First-principles data

Q: What does r2SCAN give for B2NP (space group R3m) (+4.5% biaxial strain in the (10-10) plane)?
A: The cell volume per atom is 9.5 Å³ per atom.